DFT results

With HSE06@PBE, we obtain for cubic perovskite lanthanum aluminate (-1% axial strain in the [110] direction) a calculated smallest direct gap of 5.220 eV. In experiments on unstrained LaAlO3 (perovskite, R-3c), the band gap is 5.6 eV. Calculations on ScAuGa (P63mc) (-0.8% biaxial strain in the (0001) plane) with PET-MAD-S 1.6 (machine-learned potential) yield a cell volume per atom of 18.4 Å^3/atom. With PBE, we obtain for ordered Hf0.5Zr0.5Mo2 (No. 216) (at 10 GPa) an electronic DOS in a window of about ±0.2 eV centered on the Fermi energy of 0.529 states/eV per atom. With PBEsol, we obtain for thortveitite (Sc2Si2O7) (C2/m) (+3% biaxial strain in the (001) plane) (remark: doubtful: the differences between the cells may be largely numerical noise or rounding) a hole conductivity effective mass (directional harmonic mean) of 1.998 m_e.